Computed values

[DFT-r2SCAN] MgHf2Co2 (P4/mbm): Hf–Co nearest-neighbor distance = 2.64 angstrom, Mg–Co nearest-neighbor distance = 2.83 angstrom
[DFT-r2SCAN] ScGa (Cmmm, #65): elastic constant C44 = 56.9 GPa, elastic constant C55 = 65.5 GPa, elastic constant C66 = 69.8 GPa
[DFT-r2SCAN] AgAsSe (P2₁, #4): real part ε1 of the complex permittivity for 633 nm light = 15, imaginary dielectric function ε2(633 nm) = 6.7
[DFT-r2SCAN] Mn₁₃Ge₂ (P1̄, #2): B0 = 80 GPa
[r2SCAN+U+rVV10 shifted to the HSE06 gap] Cr₂MoO₈ (Cm, #8): long-wavelength index of refraction = 2.34, ion-clamped dielectric constant = 5.50, real refractive index (589 nm) = 2.53, birefringence in the long-wavelength limit = 0.170, birefringence (λ = 589 nm) = 0.278, Abbe no. = 6.7
[DFT-r2SCAN] Ni₆B₂P (Immm, #71): shortest B–B distance = 1.83 angstrom, Ni–B nearest-neighbor distance = 2.00 angstrom, Ni–P nearest-neighbor distance = 2.21 angstrom
[r2SCAN+rVV10] Ti₃Te₂ (I4/mmm, #139): Ti–Te nearest-neighbor distance = 2.81 angstrom
[DFT-r2SCAN] LaPd₂Ga₅ (Immm, #71): elastic constant C11 = 147 GPa, elastic constant C12 = 74.7 GPa, elastic constant C13 = 50.6 GPa, elastic constant C22 = 153 GPa, elastic constant C23 = 84.6 GPa, elastic constant C33 = 160 GPa
[DFT-r2SCAN] CsCuBrF₂ (Cmcm, #63): energy offset ΔE to the next same-spin valence band = 0.72 eV
[r2SCAN+rVV10] RbKAgBi (Amm2, #38): dE_g/dP = 166 meV/GPa, calculated slope of Eg versus the natural logarithm of volume = -2.95 eV, calculated dE_g^dir/d ln V = -2.34 eV, hydrostatic bulk modulus = 17.8 GPa
[r2SCAN+rVV10] Rb₂KCeCl₈ (P1̄, #2): ΔEf = -2.1 eV/atom
[DFT-HSE06] CsHg2InBr4 (P1): calculated VBM–CBM gap = 2.9 eV
[DFT-r2SCAN] Ba₂In₄Ga₃Bi (P4̄m2, #115): Bi 6p PDOS at EF (states/eV/Bi atom) = 0.23
[DFT-r2SCAN] Ba2MgPtO6 (Fm-3m): abs(m_spin) on Pt (SOC) = 0.48 μB, abs(m_spin) on O (SOC) = 0.16 μB, total spin moment M_spin with spin–orbit coupling (SOC) = 1.69 μB per formula unit
[r2SCAN+rVV10 shifted to the HSE06 gap] CsHoMgCl6 (P312): long-wavelength index of refraction = 1.62, ion-clamped dielectric constant = 2.62, real refractive index (589 nm) = 1.64, birefringence in the long-wavelength limit = 0.004, birefringence (λ = 589 nm) = 0.005, Abbe no. = 45
[DFT-r2SCAN] Ca₂Rh₂In₃Sn (Cm, #8): ΔEf = -0.7 eV/atom
[DFT-r2SCAN] La₂Mn₃FeGe₄ (P4̄m2, #115): net spin moment = 0.0 μB per atom
[DFT-r2SCAN] Ba₄InNb₃O₁₂ (Im3̄m, #229): ε2 at 0.5 eV excluding the intraband (Drude) term = 0.10, ε2 at 0.75 eV excluding the intraband (Drude) term = 1.2, ε2 at 1 eV excluding the intraband (Drude) term = 11, ε2 at 1.25 eV excluding the intraband (Drude) term = 4.0, ε2 at 1.5 eV excluding the intraband (Drude) term = 1.4, ε2 at 2 eV excluding the intraband (Drude) term = 0.07
[DFT-r2SCAN] NbWMoMn (F-43m): small-sphere absorption in water over the 400–700 nm range = 8.0 μm²/μm³, small-sphere absorption in water over the 700–1350 nm range = 2.2 μm²/μm³
[r2SCAN+rVV10] Sr₂UP₃ (C2/m, #12): energy above hull (E_hull) = 0.0 meV/atom, E_coh = 4.74 eV/atom, mass per unit volume = 5.30 g/cm³, spin-orbit-corrected formation energy per atom = -1.331 eV/atom
[DFT-r2SCAN] LaY₄Au₅ (P4/mmm, #123): volume per atom = 24 Å³/atom
[DFT-r2SCAN] Ta₂Ni₉Ga (P4/mmm, #123): Ta–Ni nearest-neighbor distance = 2.51 angstrom, Ni–Ga nearest-neighbor distance = 2.52 angstrom, shortest Ni–Ni distance = 2.52 angstrom
[r2SCAN+rVV10] Ca₃Ga₂Sb₄ (C2/c, #15): mean Bader atomic volume of calcium = 15.7 Å³, mean Bader atomic volume of gallium = 19.4 Å³, mean Bader atomic volume of antimony = 44.4 Å³
[r2SCAN+U] Sr₂MoO₄ (Pbca, #61): number of electrons in occupied 4d states per Mo atom = 3.8, occupied Mo 4d band center relative to the valence band maximum = -4.25 eV, number of electrons in occupied 2p states per O atom = 5.2, occupied O 2p band center relative to the valence band maximum = -3.79 eV
[DFT-r2SCAN] Pd4AgAu (Cmmm): ΔEf = -0.1 eV/atom
[DFT-r2SCAN] SrAg₂SiF₈ (P2/m, #10): B0 = 49 GPa
[DFT-r2SCAN] MnZnB (Cmcm, #63): largest sphere-integrated spin magnetic moment = 2.89 μB
[DFT-r2SCAN] Hf₃Ga₂Al₄ (C2/m, #12): ε2 at 3 eV excluding the intraband (Drude) term = 19, ε2 at 5 eV excluding the intraband (Drude) term = 11
[DFT-r2SCAN] Ni₃Sn₄ (R3̄m, #166) (remark: metallic, and in good metals electrons carry most of the heat): electronic contribution to the thermal conductivity at 300 K (Wiedemann–Franz law) = 100 W m⁻¹ K⁻¹, Pugh ratio (K/G) = 2.05, longitudinal acoustic velocity = 4.66 km/s, transverse wave speed cT = 2.53 km/s, mean sound velocity vm = 2.82 km/s, Debye temperature θD = 319 K, amorphous limit of the lattice thermal conductivity = 0.78 W m⁻¹ K⁻¹
[r2SCAN+rVV10] CrPSeS₃ (C2/m, #12): avg. Bader charge (Cr) = 1.36 e, avg. Bader charge (P) = 1.33 e, avg. Bader charge (Se) = -0.49 e, avg. Bader charge (S) = -0.73 e
[DFT-r2SCAN] YSc₅Pd₆ (Cmmm, #65): ΔEf = -0.9 eV/atom
[DFT-HSE06] Li2CaIrCl8 (P-1): calculated VBM–CBM gap = 1.5 eV